[PET-OMat-S (machine-learned potential)] Hf2AlC (C2/m, #12): maximum zone-centre phonon frequency ω_max of the modelled cell = 625.8 1/cm
[PBEsol] LaAsO4 (I41/amd): maximum zone-centre phonon frequency ω_max of the modelled cell = 830.9 1/cm
[r2SCAN] ScGa2Cu3O6 (C2/m, #12): maximum zone-centre phonon frequency ω_max of the modelled cell = 714.7 1/cm, mixing enthalpy with respect to R-3m ScCuO2 and R-3m GaCuO2 = 26.83 meV per atom
[r2SCAN] InGaAs2 (Cmmm): maximum zone-centre phonon frequency ω_max of the modelled cell = 262.9 1/cm, mixing enthalpy with respect to P42/mnm InAs and P42/mnm GaAs = 14.84 meV per atom
[HSE06] KNaAl2Po3Te (C2, #5): maximum zone-centre phonon frequency ω_max of the modelled cell = 323.4 1/cm, mixing enthalpy with respect to Fmm2 Na2Al2Po3Te and Fmm2 K2Al2Po3Te = 7.102 meV per atom
[HSE06] RbKTl2Br3Cl (Pm, #6): maximum zone-centre phonon frequency ω_max of the modelled cell = 115.1 1/cm, mixing enthalpy with respect to P2/m RbKTl2Cl4 and P2/m RbKTl2Br4 = 3.525 meV per atom
[LDA] In2AlPTe3 (Cm, #8) (remark: doubtful: differences from other cells or methods may come from unequal k-meshes, smearings or other settings): maximum zone-centre phonon frequency ω_max of the modelled cell = 370.3 1/cm
[r2SCAN+D3(BJ)] TlHS (P-1, #2): maximum zone-centre phonon frequency ω_max of the modelled cell = 4352 1/cm
[HISS] GeCSi6 (Pm, #6): maximum zone-centre phonon frequency ω_max of the modelled cell = 728.6 1/cm, mixing enthalpy with respect to P2/m GeSi3 and P2/m CSi3 = 15.64 meV per atom
[LDA] Bi4O4TeS (Cmmm): maximum zone-centre phonon frequency ω_max of the modelled cell = 478.8 1/cm
[PBEsol] chalcopyrite zinc germanium diarsenide (I-42d, #122): maximum zone-centre phonon frequency ω_max of the modelled cell = 268.4 1/cm
[HSE06+D3] YClIBr (C2): maximum zone-centre phonon frequency ω_max of the modelled cell = 258.2 1/cm, mixing enthalpy with respect to C2/m YClBr2 and C2/m YClI2 = 2.396 meV per atom